Calculated properties

Q: What does r2SCAN+rVV10 give for PrPd8B (Cmmm) (remark: 4f moments left out)?
A: The magnetization M is 0.00 μ_B/atom.

Q: What does DFT-r2SCAN give for orthorhombic scandium osmium boride (ScOsB₂) (Pnma)?
A: The magnetization M is 0.00 μ_B/atom.

Task: estimate the DFT-r2SCAN result for monoclinic Eu1 N2 O3 P2 (C2) (remark: the magnetic order is undecided).
Answer: magnetization M 0.88 μ_B/atom

Q: What does DFT-r2SCAN give for Cd2ZnAsI3 (Amm2)?
A: The magnetization M is 0.00 μ_B/atom.